Computed values

- fluorine incorporated interstitially at the boundary between (101) twins in the C54 phase of TiSi$_2$, 1.24 solute atoms per nm², axes named a < b < c: PBEsol (remark: not checked against measurements) segregation energy from the same sort of site in bulk TiSi2 (negative if bound) (most stable site) -0.25 eV